1. TiAl3-type Pd3In [I4/mmm, no. 139], Pt_Pd center (site 1 of 2), site fraction 1/24: GGA-PBEsol density of electronic states g(E) within roughly 0.4 eV on either side of the Fermi level 0.593 states/eV per atom
2. Hf2Zr2NbS10 [P-3m1, no. 164]: r²SCAN density of electronic states g(E) within roughly 0.4 eV on either side of the Fermi level 0.188 states/eV per atom
3. Mn5Si3-type Nb5Si3: AM05 density of electronic states g(E) within roughly 0.4 eV on either side of the Fermi level 0.714 states/eV per atom
4. HfMoWO9 [P4mm, no. 99]: HSE density of electronic states g(E) within roughly 0.4 eV on either side of the Fermi level 0.143 states/eV per atom, spin polarisation in the vicinity of the Fermi level -98.75 %, maximum site-projected spin moment 0.561 Bohr magnetons
5. NbW3S4Te4 [Pm, no. 6]: HSE12s density of electronic states g(E) within roughly 0.4 eV on either side of the Fermi level 0.306 states/eV per atom
6. Ca2Cu3O5 [Cmmm, no. 65], Ag_Ca center, site fraction 1/8: GGA-PBEsol density of electronic states g(E) within roughly 0.4 eV on either side of the Fermi level 0.298 states/eV per atom
7. MgRu2Ge2 [P4/mbm, no. 127], Pt_Ru center, site fraction 1/12: HSE density of electronic states g(E) within roughly 0.4 eV on either side of the Fermi level 0.261 states/eV per atom
8. Ga2Al2AsSb3 [Cm, no. 8]: MS1 density of electronic states g(E) within roughly 0.4 eV on either side of the Fermi level 0.044 states/eV per atom
9. TiTaO4 [Cmm2, no. 35]: GGA-PBEsol density of electronic states g(E) within roughly 0.4 eV on either side of the Fermi level 0.445 states/eV per atom, spin polarisation in the vicinity of the Fermi level 33.25 %, maximum site-projected spin moment 0.534 Bohr magnetons
10. Y3Pt4Ge4 [C2/m, no. 12], neutral Va_Ge center (3-fold site), 33-atom supercell: GGA-PBEsol density of electronic states g(E) within roughly 0.4 eV on either side of the Fermi level 0.407 states/eV per atom
11. Ba3Au3In6Si2Ge [Fmm2]: WC density of electronic states g(E) within roughly 0.4 eV on either side of the Fermi level 0.360 states/eV per atom
12. TaWSe3Te [P3m1, no. 156]: rev-vdW-DF2 density of electronic states g(E) within roughly 0.4 eV on either side of the Fermi level 0.422 states/eV per atom